Simulation summary

At the DFT-PBEsol level, YAs$_2$P in No. 6 shows a D(E) averaged from about 0.2 eV below to about 0.2 eV above E$_F$ of 0.102 states/eV per atom.
According to DFT-r2SCAN, ZnGa$_2$SiP$_4$ in No. 121 has a formation enthalpy of -0.46 eV per atom.
According to rev-vdW-DF2, CdAgBi in P63mc has a formation enthalpy of 0.11 eV per atom.
According to GFN1-xTB (tight binding), GaAl$_2$P$_2$As in No. 156 has a volume per atom of 21.9 Å3/atom.
According to r2SCAN+SOC, Pt$_2$Si in No. 139 (+3.6% shear, axes [110] and [001]) has a theoretical bandgap energy of 0.00 eV.
At the MACE-MPA-0 (machine-learned potential) level, BaAl2Se4 in Ama2 (remark: without LO-TO splitting) shows a highest Γ-point phonon frequency of 367 cm^-1.
According to mBEEF, Na$_2$TeO$_4$ in No. 139 has a theoretical bandgap energy of 1.81 eV.
At the DFT-PBEsol level, Pb$_5$CdSe$_3$Te$_3$ in No. 156 (remark: doubtful) shows a static ε$_r$ of 134.2.
According to SCAN, AlNiP in No. 194 (at the lattice parameters of MgNiP) has a D(E) averaged from about 0.2 eV below to about 0.2 eV above E$_F$ of 0.499 states/eV per atom and a maximum site-projected spin moment of 0.000 Bohr magnetons.
According to DFT-r2SCAN, Sr$_2$AuAl in No. 160 has a lowest Γ-point phonon frequency excluding acoustic modes (imaginary reported as negative) of 72.40 cm^-1.
According to PET-OMat-S (machine-learned potential), ordered GeSe$_{0.5}$Te$_{0.5}$ in No. 122 has a formation enthalpy of 0.07 eV per atom.
At the MS-PBEl level, Mg2CdZn2S5 in I-4m2 shows a formation enthalpy of -1.00 eV per atom.
At the DFT-HSE06 level, Ti$_3$P$_4$ in No. 62 shows a volume per atom of 15.9 Å3/atom.
According to HSE03+SOC, ordered Mg$_{0.5}$Cd$_{0.5}$ in No. 123 (at the lattice parameters of PdCd) has a theoretical bandgap energy of 0.00 eV.
According to rVV10, NbReSSe$_3$ in No. 156 has a net magnetic moment μ of 0.04 μB per atom.
At the r2SCAN+rVV10 level, Na$_3$HCl$_2$ in No. 164 (remark: doubtful) shows a reciprocal of the direction-averaged inverse hole effective mass of 2.269 m₀.